## SiZr<sub>2</sub> [I4/mcm]
HSE results
remark: not checked against measurements
product ρλ of resistivity and mean free path (constant mean free path, along a): 31.5 ×10⁻¹⁶ Ω m²
product ρλ of resistivity and mean free path (constant mean free path, along c): 11.8 ×10⁻¹⁶ Ω m²
product ρλ of resistivity and mean free path (constant mean free path, averaged over directions): 20.3 ×10⁻¹⁶ Ω m²

## bare Mo(110), HfCl4 adsorbed on a full inhibitor layer of 3-hexyne (bound by hexyne → C6H9* + ½ H2; 3.3 per nm²), 1.54 nm² cell
optB88-vdW//r2SCAN+rVV10 results
remark: not checked against measurements
molecular adsorption energy (negative if bound): -0.61 eV

## Co(0001) under 1.5% of biaxial tension
RPBE results
work function: 4.7 eV

## aqueous cleavage of the Si-Si bond of SiH3-SiH3 (a cluster model of silicon) by F⁻ with NH4⁺, 3 further explicit waters, etchant at 1 mol/L, its parts already together, a second alternative to the lowest path found, associative path
ωB97M-V/C-PCM//B3LYP-D4 results
remark: this method missed its lab check
Gibbs energy barrier at 25 °C (largest rise from the reactants or any minimum reached first): 98.6 kJ/mol

## nitrogen incorporated in place of oxygen in a low-density amorphous InGaZnO<sub>4</sub> network (mass density 5.24 g/cm³), at an O site originally bonded to Zn at 1.99 Å, Zn at 2.00 Å, In at 2.05 Å, In at 2.16 Å
HISS results
remark: a learned potential made the glass; not checked against measurements, and a related check on crystals missed; one site in one model
transition level below conduction band (+1/-1): 1.32 eV
transition level above valence band (+1/-1): 1.96 eV

## hydroxylated α-Al2O3(0001), with 15.3 bridging OH per nm², C atom (in a molecule with no bond to the surface; bonded to 3 H and C; one of 2 alike) of intact adsorbed iPrOH, coverage 0.73 per nm²
PBEsol ΔSCF on r2SCAN+rVV10 geometries results
core-level C 1s binding energy (from the vacuum level of the adsorbate-free surface, calibrated to one measured line): 289.59 eV

## amorphous indium gallium oxide with an atomic In:Ga ratio of 1:2, 12 O atoms (those within 4 Å of the defect) at interstitial H (charge -1; as H on metal; nearest metals In at 1.8 Å, Ga at 1.9 Å, Ga at 3.2 Å, In at 3.3 Å and Ga at 3.7 Å)
r²SCAN results
remark: not checked against measurements; a learned potential made the glass; usually not the lowest form at this charge; without the cell's charged background, about 0.2 eV higher per unit of positive charge
mean initial-state O 1s binding-energy shift (relative to the same atoms without the defect): -0.18 eV

## pristine W(100), one impact of a neutral 25 eV He atom, incident along the normal, on a line that passes 0.77 Å from W at the top and 1.23 Å from W 1.5 Å below the top, slab at 0 K, at the moment of the greatest force on the projectile
r2SCAN molecular dynamics results
remark: one trajectory, not a mean
force on the projectile: 97.4 eV/Å
distance from the projectile to the nearest W atom: 1.01 Å
depth of the projectile (below the host's highest atom, negative above it): -0.10 Å
kinetic energy of the projectile: 1.52 eV

## *Ti(NH<sub>2</sub>)I<sub>2</sub> → *Ti(NH<sub>2</sub>)I + *I on the N/Ti-terminated TiN(100) facet
harmonic transition-state theory on rev-vdW-DF2 results
remark: this method missed its lab check on barriers
log10 of the forward rate constant in s⁻¹ (200 °C): 6.6
log10 of the forward rate constant in s⁻¹ (300 °C): 7.6
log10 of the forward rate constant in s⁻¹ (400 °C): 8.3
log10 of the backward rate constant in s⁻¹ (300 °C, per site at unit coverages): 12.4

## the gas-phase ligand exchange SiHCl3 + AlI3 → SiHCl2I + AlClI2
ωB97X-D3(BJ) results
Si-I distance (new bond in the first product): 2.40 Å
Si-I Mayer bond order (new bond in the first product): 1.21
Hirshfeld charge on the Si in the first product: 0.30 e

## beta-N<sub>4</sub>Si<sub>3</sub>, arsenic replacing nitrogen, 6h N site, charge +2, As relaxed off the site, like an interstitial beside a vacancy, no free-carrier scattering, 1e20 defects/cm³
r2SCAN + T-matrix and Boltzmann transport results
remark: this method missed its lab check on dopants that give free carriers; the defect's scattering is probably a little low; this method makes the pure crystal's conductivity far too high
lattice thermal conductivity at 300 K (perpendicular to c): 45.9 W/(m K)
lattice thermal conductivity at 300 K (along c): 74.0 W/(m K)

## the gas-phase dissociative ionization e⁻ + IrCp(SMe2) → IrCp + Me2S⁺ + 2 e⁻
PBE0-D3(BJ)//ωB97X-D3(BJ) results
remark: not checked against measurements; a ground state's spin is unsure
thermochemical threshold energy at 0 K: 10.64 eV